{"formula": "6R-calcium digermanide", "sg": "R-3m, No. 166", "xc": "HSE06", "theoretical electronic band gap [eV]": 0.00}